trigonal InS3Sn in P-31m by r2SCAN+rVV10 => E_b (hydrogenic donor) 18.4 meV, donor Bohr radius 31.9 Å, ε_static (point-charge screening) 12.4